Computed values

LiSnBr₃, neutral missing Sn atom in a sheet, 20-atom cell
functional: HSE06
calculated electronic gap between occupied and empty levels: 1.899 eV